First-principles data

Within PET-OMat-S (machine-learned potential), a Se_N center (2-fold site) in CaN6 (space group Fddd) (sublattice concentration 1/36) is found to have a substitutional energy of 3.25 eV.